We ran HISS + one-dimensional multiphonon theory with HSE06 coupling on a vacancy–antimony defect pair (V_{Ge}–Sb_{Ge}) in diamond-cubic Ge (#227) (M_tot = 2 μ_B at q = -1, M_tot = 1 μ_B at q = -2) (remark: the spin is unsure; from an extrapolated curve; other routes probably dominate; such values missed their lab check badly, and real capture can be far faster) and found that its hole trapping cross-section at 300 K, direct multiphonon mechanism, trap charge -2 before capture is 9.9e-20 cm². When a polar tetragonal (P4mm) PbTiO3(001) slab between the (001) faces of two short-circuited silver electrodes (17 cation planes thick, ending in PbO, fcc Ag strained to fit the film, abrupt single-domain model, planes counted from the interface that the polarization points away from) is calculated with r²SCAN+rVV10 (remark: not checked against measurements; the electrode is strained by up to 5.0%), the cation–anion polar displacement along the film normal in cation plane 7 is 0.28 Å, the cation–anion polar displacement along the film normal in cation plane 8 is 0.23 Å, the cation–anion polar displacement along the film normal in cation plane 9 is 0.28 Å, the cation–anion polar displacement along the film normal in cation plane 10 is 0.23 Å, the cation–anion polar displacement along the film normal in cation plane 11 is 0.28 Å and the cation–anion polar displacement along the film normal in cation plane 12 is 0.23 Å. When the loss of H⁻ from InH(OH)2 on gas-phase electron attachment to leave neutral In(OH)2 is calculated with ωB97M-V//ωB97X-D3(BJ) (remark: not checked against measurements), the 0 K thermochemical limit for the reaction is 2.17 eV. When polar orthorhombic (Pca21) ZrO2 with Gd on 6.25% of the cation sites and compensating vacancies on 1.56% of the O sites ((001) film at -3% biaxial strain, one quasi-random Zr30Gd2O63 cell) is calculated with r²SCAN+rVV10 (remark: not checked against measurements), the mean static dielectric constant at fixed strain is 26.8, the static dielectric constant normal to the film at fixed strain is 35.3, the average high-frequency dielectric constant ε∞ is 5.00, the low-frequency dielectric constant along [100], the long axis, at constant strain is 19.8, the εb at fixed strain (static) is 25.4 and the static k value along the polar c axis at fixed strain is 35.3.